First-principles data

r²SCAN+rVV10//rev-vdW-DF2 gives the reaction CHCHCHC* → CHCHC* + CH* on Co/Si-terminated CoSi(100) (remark: not checked against measurements; the slab's lower magnetic state isn't used) a reaction energy for separately adsorbed reactants and products of 0.52 eV.

binary-encounter-Bethe (BEB) theory on Hartree-Fock orbitals with an ωB97M-V threshold gives gaseous Mo(NtBu)2(NH2) (name: amidobis(tert-butylimido)molybdenum) (remark: not checked against measurements; Hartree-Fock's electronic state may differ from DFT's) a σ_ion (total, electron impact, 50 eV) of 29.4 Å², a σ_ion (total, electron impact, 70 eV) of 31.5 Å², a σ_ion (total, electron impact, 100 eV) of 30.9 Å², a σ_ion (total, electron impact, 200 eV) of 24.8 Å², a σ_ion (total, electron impact, 500 eV) of 14.6 Å² and a σ_ion (total, electron impact, 1000 eV) of 8.90 Å².

r²SCAN predicts that the Σ79 (11 1 6)[11-2] symmetric tilt grain boundary in bcc W (remark: not checked against measurements) has a W_sep (to plain, relaxed crystal faces) of 4.91 J m-2 and a bulk cleavage energy on the grain boundary planes of 7.94 J m-2.

rev-vdW-DF2 gives the band of the Si-O stretch of O bonded to Hf and Si (mixed with the symmetric Hf-O stretch of O bonded to Hf and Si; the higher in wavenumber of 2 such; one mode per cell) at the reacting site after the step Hf-O-H* + SiCl4 → Hf-O-SiCl3* + HCl (earlier: HfCl4 binds at O-H and loses Cl as HCl, then H2O replaces the grafted group's Cl with OH, releasing HCl (three times)) on alpha-cristobalite SiO2 (101) surface carrying 4.9 × 10¹⁴ single silanols/cm² (1.6 nm² cell) (remark: such values missed their lab check in r2SCAN+rVV10; the product may have lower forms) a vibrational frequency in the harmonic approximation of 1036 cm⁻¹.